With r2SCAN+rVV10, we obtain for the (10-10) surface of Ta2Be3Zn (space group P63/mmc) a surface energy of 2.9 J/m2.
With Meep, on r2SCAN+rVV10, we obtain for PrAsSe (space group P4/nmm) a wire-grid extinction ratio at 248 nm of 42.5 dB and a wire-grid transmittance at 248 nm of 40 %.
Calculations on CaCd2Se2S (space group Cmc21) with ensemble Monte Carlo (on r2SCAN's valleys corrected by HSE06) yield a fall of the electrons' velocity between the field of its maximum and twice that field of 36 %, a maximum drift velocity of electrons of 1.41 10⁷ cm/s, a field at which electrons reach 90% of their maximum velocity of 60 kV/cm, an electron mobility along the field by Monte Carlo of 260 cm²/(V s), a field at the electrons' peak velocity of 78 kV/cm and a mean energy of electrons at 100 kV/cm of 0.687 eV.
With r2SCAN, we obtain for the (111) surface plane of Ba2Al3Ge (space group Pmm2, orthorhombic) a surface energy of 0.7 J/m2.
With r2SCAN+rVV10, we obtain for the (111) surface plane of RbIO2F2 (space group Pca2_1, orthorhombic) (remark: perhaps lowered by a distortion) a surface energy of 0.4 J/m2.
Calculations on BaSrPb2O6 (space group Pmc2_1, orthorhombic) with r2SCAN yield a bulk modulus of 120 GPa.
With r2SCAN, we obtain for Hf5C4N (space group Immm) a volume of 12 Å³/atom.
With r2SCAN, we obtain for PrCoGe (space group P4/nmm, tetragonal) a density of 7.34 g/cm³, an energy above competing phases of 37 meV/atom and a states at Fermi level of 0.39 per eV per atom.